A Si dangling bond (backed by three Si, a centre of the Pb family) near the interface of Si2N2O on Si(001) (0.8 Å into the Si from interface 1, total charge 0, reaction: Si-H + H2O → Si-OH + H2) was studied in r2SCAN + harmonic transition-state theory (remark: one path at one site in one model; the bonds that change differ from those named; only H's modes are counted; no tunnelling; not checked against measurements), where its kinetic isotope effect on the forward rate, hydrogen over deuterium (at 125 °C) equals 1.8, its kinetic isotope effect on the forward rate, hydrogen over deuterium (at 400 °C) equals 1.5, its kinetic isotope effect on the reverse rate, hydrogen over deuterium (at 125 °C) equals 1.0 and its kinetic isotope effect on the reverse rate, hydrogen over deuterium (at 400 °C) equals 1.4.
Within r2SCAN + harmonic transition-state theory, a Si dangling bond (backed by two Si and one Ge, a centre of the Pb family) near the interface of SiO2 layer on Si0.75Ge0.25(001) strained to match silicon in-plane (0.9 Å into the Si0.75Ge0.25 from interface 1, total charge 0, reaction: Si• + H2O → Si-OH + H) (remark: one path at one site in one model; the released atom ends up bonded, not free; only H's modes are counted; no tunnelling; not checked against measurements) is found to have a kinetic isotope effect on the forward rate, hydrogen over deuterium (at 125 °C) of 6.0 and a kinetic isotope effect on the forward rate, hydrogen over deuterium (at 400 °C) of 3.0.
Within r2SCAN + harmonic transition-state theory, a C dangling bond (backed by three Si) near the interface of SiO2 on the polar faces of 4H-SiC (0.8 Å into the 4H-SiC from interface 2, the C face, (000-1), of 4H-SiC against SiO2, total charge -1, reaction: C-H + H in a bond of the channel → bare C + H2) (remark: one path at one site in one model; the bonds that change differ from those named; an end point may not be fully relaxed; a higher saddle may be missing; more than one step, with one saddle converged; the reactants have a lower arrangement; only H's modes are counted, with one too many at the saddle; no tunnelling; the same calculation in HSE06 missed its lab check) is found to have a kinetic isotope effect on the forward rate, hydrogen over deuterium (at 125 °C) of 0.9 and a kinetic isotope effect on the forward rate, hydrogen over deuterium (at 400 °C) of 1.0.
Within r2SCAN + harmonic transition-state theory, a regular silicon-silicon bond close to the Si(001)/nitrided SiO2 interface (1.2 Å into the Si from interface 1, total charge 0, reaction: Si-Si + H2O → Si-OH + H-Si) (remark: one path at one site in one model; only H's modes are counted; no tunnelling; not checked against measurements) is found to have a kinetic isotope effect on the forward rate, hydrogen over deuterium (at 125 °C) of 5.3, a kinetic isotope effect on the forward rate, hydrogen over deuterium (at 400 °C) of 2.8, a kinetic isotope effect on the reverse rate, hydrogen over deuterium (at 125 °C) of 2.0 and a kinetic isotope effect on the reverse rate, hydrogen over deuterium (at 400 °C) of 1.7.
Within r2SCAN + harmonic transition-state theory, regular Hf-O bonding site near the all-amorphous interface of HfO2 on InGaZn4O7 (0.9 Å into the amorphous HfO2 from interface 1, total charge 0, reaction: Hf-O + H2 → Hf-H + H-O) (remark: one path at one site in one model; the reactants have a lower arrangement; only H's modes are counted; no tunnelling; not checked against measurements) is found to have a kinetic isotope effect on the forward rate, hydrogen over deuterium (at 125 °C) of 2.2 and a kinetic isotope effect on the forward rate, hydrogen over deuterium (at 400 °C) of 1.9.
a regular Al-O bond near the interface between a-Al2O3 and the bixbyite-structure In2O3(001) beneath it (0.4 Å into the amorphous Al2O3 from interface 1, total charge 0, reaction: Al-O + H2O → Al-OH + H-O) was studied in r2SCAN + harmonic transition-state theory (remark: one path at one site in one model; the bonds that change differ from those named; only H's modes are counted, with one too many at the saddle; no tunnelling; not checked against measurements), where its kinetic isotope effect on the forward rate, hydrogen over deuterium (at 125 °C) equals 2.0, its kinetic isotope effect on the forward rate, hydrogen over deuterium (at 400 °C) equals 1.4, its kinetic isotope effect on the reverse rate, hydrogen over deuterium (at 125 °C) equals 2.2 and its kinetic isotope effect on the reverse rate, hydrogen over deuterium (at 400 °C) equals 1.6.
O-vacancy defect near the interface of an amorphous Al2O3 film on amorphous InGaZnO4 (5.1 Å into the amorphous Al2O3 from interface 2, total charge 0, reaction: the O vacancy + H2 → 2 H on its cations) was studied in r2SCAN + harmonic transition-state theory (remark: one path at one site in one model; only H's modes are counted; no tunnelling; not checked against measurements), where its kinetic isotope effect on the forward rate, hydrogen over deuterium (at 125 °C) equals 2.8, its kinetic isotope effect on the forward rate, hydrogen over deuterium (at 400 °C) equals 2.3, its kinetic isotope effect on the reverse rate, hydrogen over deuterium (at 125 °C) equals 2.3 and its kinetic isotope effect on the reverse rate, hydrogen over deuterium (at 400 °C) equals 1.8.
a regular In-O bond near the interface of amorphous SiO2 on amorphous InGaZnO4 (model 2) (0.4 Å into the amorphous SiO2 from interface 1, total charge 0, reaction: In-O + HF → In-F + H-O) was studied in r2SCAN + harmonic transition-state theory (remark: one path at one site in one model; the bonds that change differ from those named; only H's modes are counted, with one too many at the saddle; no tunnelling; not checked against measurements), where its kinetic isotope effect on the forward rate, hydrogen over deuterium (at 125 °C) equals 0.9 and its kinetic isotope effect on the forward rate, hydrogen over deuterium (at 400 °C) equals 1.0.
Within r2SCAN + harmonic transition-state theory, a Si dangling bond (backed by two O and one Ge) near the interface of SiO2 on Ge(001) (1.1 Å into the amorphous SiO2 from interface 2, total charge +1, reaction: Si-H + H on an anion → bare Si + H2) (remark: one path at one site in one model; the bonds that change differ from those named; the reactants have a lower arrangement; only H's modes are counted, with one too many at the saddle; no tunnelling; the same calculation in HSE06 missed its lab check) is found to have a kinetic isotope effect on the forward rate, hydrogen over deuterium (at 125 °C) of 3.6 and a kinetic isotope effect on the forward rate, hydrogen over deuterium (at 400 °C) of 1.9.
Within r2SCAN + harmonic transition-state theory, an As dangling bond (backed by one As, one Ga and one In) near the interface of Al2O3 on As-terminated In0.5Ga0.5As(001) (1.4 Å into the In0.5Ga0.5As from interface 2, the lower As-terminated (001) face of In0.5Ga0.5As against Al2O3, total charge 0, reaction: As-H → bare As + H on a nearby anion) (remark: one path at one site in one model; only H's modes are counted; no tunnelling; not checked against measurements) is found to have a kinetic isotope effect on the forward rate, hydrogen over deuterium (at 125 °C) of 2.2 and a kinetic isotope effect on the forward rate, hydrogen over deuterium (at 400 °C) of 1.7.
Within r2SCAN + harmonic transition-state theory, a Si dangling bond backed by two Si and one Ge near the SiO2/Si0.5Ge0.5(001) interface, with the Si0.5Ge0.5 strained to Si (0.8 Å into the Si0.5Ge0.5 from interface 2, total charge 0, reaction: Si• + H2O → Si-OH + H) (remark: one path at one site in one model; the released atom ends up bonded, not free; only H's modes are counted; no tunnelling; not checked against measurements) is found to have a kinetic isotope effect on the forward rate, hydrogen over deuterium (at 125 °C) of 7.0, a kinetic isotope effect on the forward rate, hydrogen over deuterium (at 400 °C) of 3.2, a kinetic isotope effect on the reverse rate, hydrogen over deuterium (at 125 °C) of 2.6 and a kinetic isotope effect on the reverse rate, hydrogen over deuterium (at 400 °C) of 1.9.